Simulation summary

r2SCAN ΔSCF on r2SCAN+rVV10 geometries predicts that a surface O atom (bonded to Si, and to Hf of the adsorbate; accepting an H bond from O; 0.6 Å below the adsorbate-free surface's top heavy atom) beside the adsorbed product of the step O-H* + O-Hf(NEtMe)3* → (O)2Hf(NEtMe)2* + HNEtMe (earlier: Hf(NEtMe)4 binds at O-H and loses NEtMe as HNEtMe) on am-SiO2 with a surface OH concentration of 4.1 per nm² (0.69 nm⁻² coverage) (remark: its lab check passed, but had no case like this; one small patch, and a learned potential made the glass; the surface is metastable, as it has a lower form; the product may have lower forms) has a core-level O 1s binding energy (from the vacuum level of the adsorbate-free surface, calibrated to one measured line) of 537.14 eV, a core-level O 1s binding-energy shift (relative to the substrate's own line) of -1.06 eV, an initial-state part of the O 1s shift (relative to the substrate's own line) of -0.45 eV and a final-state (screening) part of the O 1s shift (relative to the substrate's own line) of -0.61 eV.

DD-PBE0 on HSE06 geometries predicts that the H_i-V_Ga complex in gallium nitride (charge +1, spin 3/2, about Cs symmetry, nucleus: Ga with 4 N at 1.93 to 1.95 Å, 1.94 Å from the atom with the most spin, mean of 2 alike) (remark: a state with opposed spins is lower; the ground state is unsure) has a quadrupole coupling eQVzz/h of ⁶⁹Ga of 12.7 MHz and a net spin on the atom (in its Voronoi cell) of -0.004 electrons.

ωB97M-V//ωB97X-D3(BJ) predicts that gaseous ReO2(OH) (name: hydroxodioxorhenium) has a change in the cation's energy on relaxing from the neutral's geometry of -0.15 eV and a change in the anion's energy on relaxing from the neutral's geometry of -0.60 eV.

LAK on r2SCAN geometries gives an O atom (bonded to 3 In; 3.66 Å from the defect) at an O vacancy holding one H (charge -1; as H on metal; the missing O was bonded to 1 In, 1 Ga and 1 Zn; nearest metals Zn at 1.8 Å, In at 1.8 Å, In at 2.8 Å, In at 2.9 Å and Ga at 3.1 Å) in amorphous In-Ga-Zn-O (In:Ga:Zn = 4:2:3) (remark: such values missed their lab check; a learned potential made the glass; metals trap two of the electrons, and in HSE06 such forms are almost never as stable as charge +1; the sign means little, as η is near 1) a quadrupole coupling C_Q of ¹⁷O of -3.85 MHz.

RPBE//rev-vdW-DF2 gives the dissociation of adsorbed SiOH into adsorbed OH and Si on Mo(321) (remark: not checked against measurements) a reaction energy (each species adsorbed separately) of -0.99 eV.

B2GP-PLYP-D3(BJ)//ωB97X-D3(BJ) gives the gas-phase dissociative electron attachment e⁻ + IrF3Cl → IrF2Cl + F⁻ (remark: not checked against measurements) a thermochemical threshold energy at 0 K of 0.07 eV.

rev-vdW-DF2//r2SCAN+rVV10 predicts that the reaction Al* + 3 F* + 2 CO(g) → Al vacancy + AlF3(CO)2(g) at a top Al atom (originally bonded to 2 O and 2 F) on non-crystalline Al2O3 with 7.2 F atoms per square nanometre (A = 1.11 nm² per surface cell) (remark: not checked against measurements; one patch of a glass that a learned potential made; the surface is metastable, as it has a lower form) has an overall reaction energy per atom removed of 1.78 eV.

r2SCAN+rVV10 gives indium- and yttrium-codoped wurtzite AlN, with 4.17% and 4.17% of cation sites occupied, respectively (zero stress, single Al44In2Y2N48 SQS, monodomain state) a clamped-ion piezoelectric constant e33 of -0.47 C/m², an internal-strain part of the piezoelectric constant e33 of 2.03 C/m² and a clamped-ion elastic constant C33 of 449 GPa.

r2SCAN-D4//ωB97X-D3(BJ) predicts that the gas-phase dissociative ionization e⁻ + GaCl2(SMe) → GaCl(SMe) + Cl⁺ + 2 e⁻ (remark: not checked against measurements) has a thermochemical threshold energy at 0 K of 17.21 eV.

scalar-relativistic ωB97M-V gives the Re–Au pair (neutral atoms, isolated) (zero of energy at infinitely separated atoms, lowest electronic state obtained) (remark: not checked against measurements) an interaction energy (0.45 Å apart) of 7780.9 eV, an interaction energy (0.5 Å apart) of 5437.7 eV, an interaction energy (0.6 Å apart) of 2776.1 eV, an interaction energy (0.7 Å apart) of 1533.0 eV, an interaction energy (0.8 Å apart) of 883.4 eV and an interaction energy (0.9 Å apart) of 524.7 eV.

r2SCAN+rVV10 gives tricarbonyl(trimethylenemethane)ruthenium adsorbed on a full inhibitor layer of (dimethylamino)trimethylsilane (bound by SiMe3(NMe2) → SiC5H14N* + ½ H2; 1.9 per nm²), less one molecule per cell, on bare Ru(0001) surface (slab cell with a surface area of 1.57 nm²) a shortest distance from the molecule's Ru to the surface's Ru of 2.62 Å, a shortest distance from the molecule's C to the surface's Ru of 1.95 Å, a height of the precursor's Ru above the undisturbed layer's top heavy atom of -2.3 Å and a net Bader charge of the adsorbed molecule of -1.38 e.

r2SCAN+rVV10 predicts that the ligand transfer F* + Sn(acac)2 → acac* + SnF(acac), which hands acac to a top Al atom (originally bonded to 4 F and 2 O) on amorphous AlOF (1.39 nm² cell) (remark: this method missed its lab check on barriers; a lower path may exist; crowded by its periodic images; one site of one small amorphous model; the saddle covers only part of the step; the saddle may be that of another motion; the starting site has a lower form) has an activation barrier (from the adsorbed state) of 2.12 eV, a transition-state energy (relative to the separated reactants) of 0.21 eV and a reverse barrier (from an intermediate) of 0.40 eV.

r2SCAN + defect scattering theory gives off-center O on Si's site in CoSi2 [Fm-3m] (remark: not checked against measurements) a residual resistivity in the dilute limit of 18.5 μΩ cm per at.%.

scalar-relativistic ωB97M-V gives the V–Cd pair (neutral atoms, isolated) (zero of energy at infinitely separated atoms, lowest electronic state obtained) (remark: not checked against measurements) an interaction energy (1.2 Å apart) of 62.42 eV, an interaction energy (1.3 Å apart) of 42.30 eV, an interaction energy (1.4 Å apart) of 28.61 eV, an interaction energy (1.5 Å apart) of 19.49 eV, an interaction energy (1.6 Å apart) of 13.38 eV and an interaction energy (1.8 Å apart) of 6.376 eV.

r2SCAN molecular dynamics gives a primary knock-on arsenic atom in gallium arsenide [F-43m, cubic] (4-fold coordinated by Ga, 144 atoms in the cell, 0 K, knock-on direction ≈3° from [111] and 68° from an outward bond vector, Ga atom 4.2 Å ahead and 2.1 Å off that line, one run with recoil energy 11.9 eV) a kinetic energy of the struck atom (at 59.28 fs) of 2.55 eV, a kinetic energy of the struck atom (at 95.11 fs) of 0.69 eV, a kinetic energy of the struck atom (at 140.11 fs) of 0.30 eV, a kinetic energy of the struck atom (at 200.11 fs) of 0.00 eV, a kinetic energy of the struck atom (at 305.11 fs) of 0.05 eV and a kinetic energy of the struck atom (at 455.11 fs) of 0.25 eV.

r2SCAN+rVV10 gives a single adatom of Cu on W(110) with one quarter of its top-layer sites taken by Sb (remark: this method missed its lab check on metal adatoms; the added element's arrangement is assumed) an adsorption energy from the free atom (negative if bound) of -3.418 eV.

HSE06 on r2SCAN geometries predicts that an O atom (bonded to 3 Ga; 2.63 Å from the defect) at an O vacancy holding one H (charge -1; as H on metal; the missing O was bonded to 3 Ga; nearest metals Ga at 1.7 Å, Ga at 1.9 Å, Ga at 2.2 Å, Ga at 2.7 Å and Ga at 3.2 Å) in amorphous-phase Ga2O3 (remark: such values missed their lab check; a learned potential made the glass; metals trap two of the electrons, and in HSE06 such forms are almost never as stable as charge +1) has a quadrupole coupling C_Q of ¹⁷O of 6.89 MHz.

r²SCAN predicts that interstitial N in monoclinic HfO2 [P21/c] (net spin 0 μB at charge -1 and 1 μB at charge -2) (remark: one charge is never the lowest (negative U); such values missed their lab check) has a relaxation energy (charge -1, from the geometry of charge -2) of 2.64 eV.

RPBE//rev-vdW-DF2 gives the reaction CH3OH* → CH3* + OH* on Al/Ir-terminated IrAl(110) (remark: not checked against measurements) a reaction energy (each species adsorbed separately) of -0.31 eV.

LC-ωPBE-D3(BJ)/SMD//B3LYP-D4 with no outer waters and a literature proton hydration energy predicts that the aqueous half-reaction [CoF3(H2O)3] + e⁻ ⇌ [CoF3(H2O)2]⁻ + H2O (remark: the same calculation in ωB97M-V/SMD missed its lab check; the method's mean absolute error on like measurements is 0.44 V) has a standard reduction potential vs SHE of 1.50 V.

LAK + Boltzmann transport with a constant relaxation time predicts that Lu5NiPb3 [P6_3/mcm, hexagonal] (geometry optimized at the r²SCAN level) (remark: the same calculation in r2SCAN missed its lab check on Hall coefficients for a constant mean free path) has an ordinary weak-field Hall coefficient at 295 K (negative if electron-like) (field along a) of -3.81 ×10⁻¹⁰ m³/C, an ordinary weak-field Hall coefficient at 295 K (negative if electron-like) (field along c) of -4.74 ×10⁻¹⁰ m³/C and an ordinary weak-field Hall coefficient at 295 K (negative if electron-like) (averaged over directions) of -4.12 ×10⁻¹⁰ m³/C.

PBEsol predicts that SrAu3Ge [P4/nmm, tetragonal] (geometry optimized at the r²SCAN level) has a product ρλ of resistivity and mean free path (constant mean free path, along a) of 15.4 ×10⁻¹⁶ Ω m², a product ρλ of resistivity and mean free path (constant mean free path, along c) of 11.6 ×10⁻¹⁶ Ω m² and a product ρλ of resistivity and mean free path (constant mean free path, from the conductivity's mean over directions) of 13.9 ×10⁻¹⁶ Ω m².

RPA+rSE@PBEsol//r2SCAN+rVV10 predicts that MeNH2 adsorbed on Si(100)-(2×1), with one OH and one H on each dimer, and every OH on the same side of the row (undissociated, 0.85 molecules/nm²) (remark: not checked against measurements) has an adsorption energy (negative if bound) of -0.79 eV.

HISS + one-dimensional multiphonon theory with HSE06 coupling gives Tc on Ga's site in cubic GaP (net spin 1 μB at charge +1 and 0 μB at charge 0) (remark: other routes probably dominate; such values missed their lab check badly, and real capture can be far faster) a direct multiphonon capture cross-section at 300 K (hole capture at charge 0) of 2.4e-19 cm².

HSE06 gives an interstitial O2 molecule in amorphous In-Ga-Zn oxide (In:Ga:Zn = 1:4:1) (site next to a void, relaxing at q = 0 to triplet O2 with no O–metal bonds) (remark: a learned potential made the glass; not checked against measurements, and a related check on crystals missed; one site in one model) an effective correlation energy U of 0.30 eV.

HSE06 on r2SCAN geometries predicts that a Zn atom (bonded to 3 O and 1 H; to 4 O without the defect; 1.76 Å from the defect) at an O vacancy holding two H (charge 0; as two H on metals; the missing O was bonded to 1 In, 1 Ga and 1 Zn; nearest metals Ga at 2.0 Å, Zn at 2.2 Å, In at 2.2 Å, Ga at 3.0 Å and Zn at 3.7 Å) in low-density a-InGaZnO4 (ρ = 4.75 g/cm³) (remark: such values missed their lab check; a learned potential made the glass; the sign means little, as η is near 1) has a quadrupole coupling C_Q of ⁶⁷Zn of 19.7 MHz.

r2SCAN+rVV10 gives a surface Si atom (bonded to 4 Ni and Si, and to C of the adsorbate; level with the adsorbate-free surface's top heavy atom) beside intact adsorbed acetic acid on NiSi(010) (clean surface, Pnma indexing, b = shortest axis) (0.89 nm⁻² coverage) (remark: the thin slab distorts; the surface is metastable, as it has a lower form; at best metastable, as a reacted form is lower) a shortest bond length Si-Ni of 2.31 Å, a longest bond length Si-Ni of 2.35 Å, a bond length Si-Si of 2.55 Å and a bond length Si-C (to the adsorbate) of 1.99 Å.

HSE06-D3(BJ)//r2SCAN+rVV10 gives the etch step (*Si)2(*SiF)GeF + HF(g) → (*Si)2GeF2 + *SiHF (HF breaking the Ge-Si dimer bond) on Si0.5Ge0.5(100)-(2×1), with one F on each dimer atom (at a site where one Ge atom starts bonded to F at 1.74, Si at 2.40, Si at 2.41, Si at 2.46 Å, 1.22 nm² cell) (remark: r2SCAN+rVV10 missed its lab check on barriers; one random arrangement of the alloy) an activation barrier (from the adsorbed state) of 1.59 eV, a transition-state energy (relative to the separated reactants) of 1.26 eV and a reverse barrier of 1.86 eV.

r²SCAN gives zinc- and silicon-codoped wurtzite AlN, with 8.33% and 8.33% of cation sites occupied, respectively ((0001) film, in-plane biaxial strain -1%, a single quasi-random Al40Zn4Si4N48 configuration) (remark: not checked against measurements) a lattice constant a of 3.074 Å and a lattice constant c of 5.022 Å.

r2SCAN ΔSCF on r2SCAN+rVV10 geometries gives a surface F atom (bonded to Al; level with the surface's top heavy atom; one of 3 alike) of AlN(0001) with a 3:4 ratio of adsorbed F to top-layer Al (remark: its lab check passed, but had no case like this; the slab has an unscreened polarization field) a core-level F 1s binding energy (from the vacuum level, calibrated to one measured line) of 690.78 eV.

harmonic transition-state theory on r2SCAN+rVV10//rev-vdW-DF2 gives *Al(C2H5)2Cl → *Al(C2H5)2 + *Cl on Al3Ta(110) (Al-terminated) (remark: the same calculation in rev-vdW-DF2 missed its lab check on barriers) a log10 of the forward rate constant in s⁻¹ (200 °C) of 7.0, a log10 of the forward rate constant in s⁻¹ (300 °C) of 8.1, a log10 of the forward rate constant in s⁻¹ (400 °C) of 8.8, a log10 of the backward rate constant in s⁻¹ (300 °C, per site at unit coverages) of 11.9 and a log10 of the reaction probability per collision from the gas (300 °C) of 0.0.

r2SCAN+rVV10 gives rock salt AlN with Mg on 25% of the cation sites and Ta on 12.5% of the cation sites (stress-free, one quasi-random Al30Mg12Ta6N48 cell) (remark: this method missed its lab check) an energy relative to the wurtzite phase of 97.7 meV per formula unit.